{"compound": "monolayer WS2 under 1.5% of biaxial tension", "method": "r²SCAN+rVV10", "remark": "a thin slab's edges, which may be those of its other face", "valence band maximum relative to the vacuum level [eV]": -5.85, "conduction band minimum relative to the vacuum level [eV]": -4.26}